At the optB88-vdW level, a (110)-oriented Al2SiTe surface (I-42d, No. 122) (14.7 Å film) shows a CBM depth below vacuum of 4.38 eV.
According to r²SCAN, a (111)-oriented Cs2CeI6 surface (Fm-3m, No. 225) (13.6 Å film) has a CBM depth below vacuum of 5.05 eV.